First-principles data

| crystal | functional | work of separation [J/m²] | shortest distance across [Å] | interface dipole [eV] |
|---|---|---|---|---|
| Fm-3m MgSe(100) on F-43m ZnS(100) | r²SCAN+rVV10 | 0.889 | 2.66 | -0.425 |